Simulation summary

1. lithium nickel oxide (Li$_2$NiO$_2$) (Immm): r2SCANh net magnetic moment μ 0.0 μB per atom
2. copper iron nitride (CuFe$_5$N$_4$) (P1): r²SCAN net magnetic moment μ 0.2 μB per atom
3. titanium vanadium arsenide (TiVAs$_2$) (P$\bar{3}$m1): r²SCAN net magnetic moment μ 0.0 μB per atom
4. ruthenium tungsten rhenium oxide (Ru$_2$WReO$_8$) (Pnn2): r²SCAN net magnetic moment μ 0.0 μB per atom
5. GeV$_2$O$_6$ (P4$_2$/mnm): r²SCAN net magnetic moment μ 0.0 μB per atom
6. Ru2VO4F2 (P21/c): r2SCAN+U net magnetic moment μ 0.0 μB per atom
7. CoNiIr3In2 (P3): r²SCAN (remark: the magnetic order is undecided) net magnetic moment μ 0.4 μB per atom
8. NaCaHf$_2$Ta$_4$O$_{12}$ (Pmmm): r2SCANh net magnetic moment μ 0.0 μB per atom
9. FeGe2 (P4/mmm): GGA-PBEsol (remark: the magnetic order is undecided) net magnetic moment μ 0.0 μB per atom
10. chromium vanadium oxide (CrV$_3$O$_7$) (P$\bar{1}$): r2SCAN+U (remark: the magnetic order is undecided) net magnetic moment μ 0.6 μB per atom
11. erbium manganese silicide (ErMnSi) (Pnma): r²SCAN (remark: 4f moments left out) net magnetic moment μ 0.0 μB per atom
12. Co-Cu-Be compound Co$_5$Cu$_3$Be$_8$ (Pm$\bar{3}$m): GGA-PBEsol net magnetic moment μ 0.0 μB per atom
13. lanthanum gadolinium oxide (La$_3$GdO) (Pm$\bar{3}$m): r2SCAN+rVV10 net magnetic moment μ 0.0 μB per atom
14. Mn-Ir-Al compound Mn$_2$Ir$_3$Al$_3$ (P4/mmm): r²SCAN net magnetic moment μ 0.0 μB per atom
15. Zr-Au-Al compound ZrAuAl (F$\bar{4}$3m): r²SCAN net magnetic moment μ 0.0 μB per atom
16. iron oxide (Fe$_5$O$_7$) (Cm): r2SCAN+U net magnetic moment μ 0.3 μB per atom
17. titanium chromium silicide (TiCrSi$_2$) (Immm): r²SCAN net magnetic moment μ 0.0 μB per atom
18. Al2RhO5 (P21/c): r²SCAN (remark: the magnetic order is undecided) net magnetic moment μ 0.1 μB per atom
19. Heusler Ba$_2$HgSn: r2SCAN+rVV10 net magnetic moment μ 0.0 μB per atom
20. yttrium indium nitride (Y$_3$InN$_4$) (Cmmm): r²SCAN net magnetic moment μ 0.0 μB per atom
21. Mg$_2$FeO$_2$(BO$_3$) ludwigite: r2SCAN+U net magnetic moment μ 0.0 μB per atom
22. NaMnOF$_2$ (Cmcm): r2SCAN+U (remark: the magnetic order is undecided) net magnetic moment μ 0.8 μB per atom
23. V-Mn-Fe compound V$_3$Mn$_2$Fe (Cmmm): r²SCAN net magnetic moment μ 0.2 μB per atom
24. MnSeO$_4$ (Cmcm): r2SCAN+U+rVV10 net magnetic moment μ 0.0 μB per atom
25. Ca$_3$Fe$_2$B$_4$C$_4$P$_2$ (Ccce): r²SCAN net magnetic moment μ 0.0 μB per atom
26. Si$_3$BP$_5$ (P$\bar{4}$): r2SCAN+rVV10 net magnetic moment μ 0.0 μB per atom
27. yttrium niobium oxide (Y$_2$NbO$_5$) (P$\bar{1}$): r²SCAN net magnetic moment μ 0.0 μB per atom
28. In$_4$As$_2$Se$_3$ (C2): r2SCAN+rVV10 net magnetic moment μ 0.0 μB per atom
29. copper silicide (CuSi$_3$) (Imma): r²SCAN net magnetic moment μ 0.0 μB per atom
30. titanium niobium carbide (Ti$_2$NbC$_3$) (Pnma): r²SCAN net magnetic moment μ 0.0 μB per atom
31. lanthanum bismuth oxide (LaBi$_3$O$_6$) (C2/c): r2SCAN+rVV10 net magnetic moment μ 0.0 μB per atom
32. cerium manganese selenide (Ce$_2$MnSe$_4$) (P2$_1$): r²SCAN net magnetic moment μ 0.0 μB per atom